First-principles data

## orthorhombic TaRuB (Pmma, no. 51), neutral point defect v_Ta (11-fold site), 36-atom supercell
r²SCAN results
D(E) averaged from about 0.4 eV below to about 0.4 eV above E_F: 0.324 states/eV per atom

## Ca5GaGe2 (I4/mcm), Sn substituting for Ga, 1 in 4
PBEsol results
remark: doubtful: the average over energy may be far from the value at the Fermi level itself, and can even change the other way
D(E) averaged from about 0.4 eV below to about 0.4 eV above E_F: 0.599 states/eV per atom

## Ir2RhGa4 (I4/mmm)
PBEsol results
D(E) averaged from about 0.4 eV below to about 0.4 eV above E_F: 0.432 states/eV per atom

## B2 cobalt aluminide, point defect Ge_Co, 1 out of 16
r²SCAN results
D(E) averaged from about 0.4 eV below to about 0.4 eV above E_F: 0.383 states/eV per atom
spin polarization near E_F: 28.97 %
total magnetic moment per cell: 5.97 μB
maximum local spin moment: 0.673 μB